AuZnPt4Ni4Sc2 (space group Pmm2) by BEEF-vdW → electronic density of states near the Fermi level (within about 0.4 eV) 0.719 states/eV per atom
tungsten phosphide (W3P) (space group C2), substitutional Te impurity at the P site, 1 in 8 by SOGGA → electronic density of states near the Fermi level (within about 0.4 eV) 0.611 states/eV per atom
intermetallic TiCu3Zn4 (space group P4/mmm) by HISS → electronic density of states near the Fermi level (within about 0.4 eV) 0.378 states/eV per atom
intermetallic Ca2PtAu (space group Amm2), neutral Ca-on-Au antisite defect, 24-atom cell by HISS → electronic density of states near the Fermi level (within about 0.4 eV) 0.340 states/eV per atom